{"compound": "Ba3Au intermetallic", "space_group": "Immm, #71", "method": "isotropic Eliashberg theory in PBEsol", "superconducting transition temperature from isotropic Eliashberg theory [K]": 0.0}
{"compound": "NiLuPH", "space_group": "P4/nmm, #129", "method": "r²SCAN", "formation energy from the elements [eV atom⁻¹]": -0.99}
{"compound": "InCuGeSe4", "space_group": "I-4, #82", "method": "DD-r2SCANH with spin-orbit coupling", "calculated electronic band gap [eV]": 1.50, "experiment": "InCuGeSe4 (tetragonal): band gap 1.26 eV"}
{"compound": "rubidium cadmium zinc phosphide Rb2CdZnP2", "space_group": "Pmm2, #25", "method": "r²SCAN", "cell volume per atom [Å3/atom]": 28.2}
{"compound": "AcNi2 intermetallic", "space_group": "I4_1/amd, #141", "method": "r²SCAN", "formation energy from the elements [eV atom⁻¹]": -0.20}
{"compound": "AlBa2SbO6", "space_group": "Fm-3m, #225", "method": "r²SCAN", "me* [m0]": 0.29}
{"compound": "WTe2O7", "space_group": "Pmn2_1, #31", "method": "r2SCAN+D4", "formation energy from the elements [eV atom⁻¹]": -1.53}
{"compound": "NaTe", "space_group": "Cmcm", "method": "r2SCAN, of the electrons alone, at long wavelengths", "optical birefringence": 1.138, "refractive index": 2.657}